Simulation summary

1. single-layer antimonene on a Td-WTe2 electrode: r2SCAN+rVV10 unrelaxed interfacial cleavage energy 0.224 J/m², monolayer–substrate separation 3.54 Å, contact work function 4.72 eV, VL shift on addition of the two-dimensional layer 0.0426 eV
2. monolayer Sb2Te3 on VSe2: r2SCAN+rVV10 unrelaxed interfacial cleavage energy 0.290 J/m², monolayer–substrate separation 3.42 Å, contact work function 5.23 eV, VL shift on addition of the two-dimensional layer -0.366 eV
3. monolayer GaTe on Ru(10-10): r2SCAN+rVV10 (remark: the sheet didn't stay whole) unrelaxed interfacial cleavage energy 3.33 J/m², monolayer–substrate separation 1.82 Å, contact work function 4.83 eV, VL shift on addition of the two-dimensional layer -0.351 eV
4. single-layer SnS2 on an Au(110) electrode: r2SCAN+rVV10 unrelaxed interfacial cleavage energy 0.855 J/m², monolayer–substrate separation 2.25 Å, contact work function 5.04 eV, VL shift on addition of the two-dimensional layer 0.0772 eV
5. single-layer phosphorene on a 1T-TaSe2 electrode: r2SCAN+rVV10 unrelaxed interfacial cleavage energy 0.302 J/m², monolayer–substrate separation 3.41 Å, contact work function 4.84 eV